DFT results

| formula | symmetry | case | method | remark | result | expt. |
|---|---|---|---|---|---|---|
| SnGe₃AsS₂Cl | Pm, No. 6 | nanosheet, 1-layer-thick film | HSE06@PBE | - | calculated Eg^dir 1.101 eV | - |
| lead titanium oxide PbTiO₃ | Pm, No. 6 | indium substituting for lead, substitution level 1/6 | DFT (PBE) | doubtful | total spin moment per cell 1 μ_B; maximum site-projected spin moment 0.389 μ_B | - |
| NbWS4 | R3m | Fe substituting for Nb, 1 in 4 | GFN1-xTB (tight binding) | - | density of electronic states g(E) within roughly 0.4 eV on either side of the Fermi level 0.301 states/eV per atom | - |
| Co-Pt-Ni compound Co₂PtNi | Pmmm, No. 47 | zinc substituting for platinum, Zn doping level: 25% | TPSS | - | density of electronic states g(E) within roughly 0.4 eV on either side of the Fermi level 1.079 states/eV per atom; spin polarization near the Fermi level -67.06 %; total spin moment per cell 17.11 μ_B; maximum site-projected spin moment 1.707 μ_B | - |
| HfSiC₂ | P3m1, No. 156 | - | PET-OMat-S (machine-learned potential) | - | E_f -0.12 eV per atom | - |
| copper silver chloride Cu₃AgCl₄ | P4̄3m, No. 215 | - | PET-OMAD-S (machine-learned potential) | - | E_f -0.40 eV per atom | - |
| Fe-Ru-Co-Ni compound FeRu₂Co₃Ni₆ | Cm, No. 8 | - | AM05 | - | net magnetic moment μ 0.81 μB per atom | - |
| rhenium boride Re₂B | I4/mcm, No. 140 | chromium substituting for rhenium, substitution level 1/16 | DFT (r2SCAN) | - | density of electronic states g(E) within roughly 0.4 eV on either side of the Fermi level 0.461 states/eV per atom | - |
| Ti-Mn-Be-Os compound Ti₈Mn₄Be₃Os | Pm3̄m, No. 221 | - | DFT (PBE) | - | E_f -0.27 eV per atom | - |
| rutile IrO₂ | - | neutral interstitial boron atom, 24-atom simulation cell | DFT (r2SCAN) | - | density of electronic states g(E) within roughly 0.4 eV on either side of the Fermi level 0.391 states/eV per atom | - |
| Nb | Im-3m | (110) surface, 18.7 Å film | DFT (PBEsol) | doubtful: it includes the strain energy of another functional's geometry | surface formation energy 2.31 J m⁻² | Nb (Im-3m): mean surface energy 2.1 J/m² (high temperature, near melting point) |
| kesterite-type Cu₂ZnGeTe₄ | - | neutral germanium on the zinc site, 40-atom simulation cell, +0.8% equibiaxial strain parallel to (001) | DFT (PBEsol) | - | mean radial shift ⟨Δr⟩ of the defect's first neighbours (negative if inward) 0.148 Å; maximum host-atom displacement 0.150 Å | - |
| cobalt nickel phosphide Co₅NiP₃ | Amm2, No. 38 | - | PET-OMat-S (machine-learned potential) | - | polycrystalline shear wave velocity 3.104 km/s; Debye temperature derived from elastic moduli 470.4 K | - |
| Co3PtPd8Ni4 | R3m | - | DFT (PBEsol) | doubtful | net magnetic moment μ 0.68 μB per atom | - |
| Cu-Pt-Ni compound Cu₆PtNi | P6̄m2, No. 187 | - | PET-OMat-S (machine-learned potential) | - | volume 12.3 A^3/atom | - |
| TaNbS3Se | P3m1 | - | PBE+D3(BJ) | - | cell parameter a 3.327 Å; c 11.84 Å | - |
| Zr-Fe compound Zr₂Fe | I4/mcm, No. 140 | (101) facet, 4.2 Å slab | DFT (r2SCAN) | - | density of electronic states g(E) within roughly 0.2 eV on either side of the Fermi level 1.188 states/eV per atom | - |
| α-MgPd₃ | - | cadmium substituting for palladium (site 1 of 3), Cd doping level: 8.33% | DFT (PBEsol) | doubtful | density of electronic states g(E) within roughly 0.4 eV on either side of the Fermi level 0.536 states/eV per atom | - |
| Mg₆P₃Br₂Cl | R32, No. 155 | - | DFT (PBEsol) | doubtful | εs 11.2 | - |
| ordered Zn₀.₇₅Cd₀.₂₅P₂ | C222, No. 21 | - | HSE03 | - | calculated band gap 1.47 eV | - |
| ordered In₀.₂Ga₀.₈As(100) | I4̄, No. 82 | 4.6 Å slab | DFT (LDA) | - | electron affinity (EA) 4.33 eV | - |
| KAlMo2O8 | P-3m1 | (10-10) surface, 9.7 Å film | DFT (r2SCAN) | - | electron affinity (EA) 5.96 eV | - |
| magnesium tantalum niobium oxide MgTaNbO₆ | P4̄2₁m, No. 113 | - | DFT (PBEsol) | - | lowest zone-center optical phonon frequency (negative if imaginary) -45.83 cm⁻¹; average high-frequency dielectric constant 5.561; n∞ (orientational average) 2.358; optical anisotropy Δn (ne − no) 0.101 | - |
| TiSiO4 | Cmmm | neutral Si vacancy, 24-atom cell | revPBE | - | total spin moment per cell 3.938 μ_B; maximum site-projected spin moment 0.836 μ_B | - |